cubic ScTiFe4 (F-43m, No. 216) by r²SCAN → magnetic moment per atom 1.14 μ_B/atom
MgTi2FeIr2Al2 (P-4m2) by r²SCAN → magnetic moment per atom 0.00 μ_B/atom